{"formula": "CdAl4Sb4S", "sg": "R3m, No. 160", "case": "V_S defect, at the allowed chemical potentials that minimize its formation energy", "xc": "r²SCAN+rVV10 with HSE06 band edges", "formation energy with Fermi level at valence band top (charge +2) [eV]": 1.56, "formation energy with Fermi level at valence band top (charge +1) [eV]": 1.75, "formation energy with Fermi level at valence band top (charge 0) [eV]": 1.50}
{"formula": "PdPt2F9(101) surface", "sg": "C2, No. 5", "case": "terminated by PtF2 over F, from the bulk band edges", "xc": "HSE06", "ionization potential [eV]": 8.61}
{"formula": "SiSe2(110) surface", "sg": "P2_1/c, No. 14", "case": "terminated by Se over Se and SiSe2", "xc": "r²SCAN+rVV10", "outer atoms move out from slab middle (Se) [Å]": 0.70}
{"formula": "Y3MnGaS7", "sg": "P63", "case": "(10-10) surface, ending in half a plane of Mn over S, from the bulk band edges", "xc": "HSE06", "electron affinity [eV]": 2.74}
{"formula": "CoPd2O6", "sg": "P-31m", "xc": "r²SCAN+U+rVV10", "exfoliation energy [meV/Å²]": 24.4, "exfoliation energy [meV/atom]": 62, "exfoliation energy from a better stacking [meV/Å²]": 24.9, "layer ionisation energy [eV]": 8.30}
{"formula": "anti-bixbyite Mg3P2", "case": "N_P defect, 8a position (0, 0, 0), optimal growth conditions for forming this defect", "xc": "r²SCAN with HSE06 band edges", "formation energy with Fermi level at valence band top (charge +2) [eV]": 2.10, "formation energy with Fermi level at valence band top (charge +1) [eV]": 1.14, "formation energy with Fermi level at valence band top (charge 0) [eV]": 1.20}
{"formula": "corundum-type Mg4Nb2O9(0001) surface", "case": "terminated by Mg over 3 O", "xc": "r2SCAN", "tensile surface stress averaged over directions [N/m]": -3.1}
{"formula": "Pd8Ge(301) surface", "sg": "I4/mmm, No. 139", "case": "terminated by Pd8Ge over Pd8Ge", "xc": "r2SCAN", "work function [eV]": 5.05}
{"formula": "Ba4Nb2TeO12", "sg": "R3m, No. 160", "case": "K_Ba defect, 3a (0, 0, 0.15)", "xc": "r²SCAN with HSE06 band edges", "remark": "further charges may be stable", "unpaired electrons (charge 0)": 1, "unpaired electrons (charge -1)": 0.00}
{"formula": "KMo2O2Cl7(010) surface", "sg": "C2/c, No. 15", "case": "terminated by Cl (out of KCl3) over O2Cl2, 2 Mo, 2 Cl, KCl2 (out of KCl3) and KCl3, from the bulk band edges", "xc": "r²SCAN+U+rVV10", "ionization potential [eV]": 7.57}
{"formula": "CaMg2N2(0001) surface", "sg": "P-3m1, No. 164", "case": "terminated by Mg over N, from the bulk band edges", "xc": "r2SCAN", "ionization potential [eV]": 3.16}
{"formula": "Sc7CBr12", "sg": "R3, No. 146", "case": "V_Sc⁰ defect, Wyckoff position 3a at (0, 0, 0), Sc-rich limit", "xc": "r²SCAN+rVV10", "unrelaxed formation energy [eV]": 1.52, "change of net moment [μB]": 1}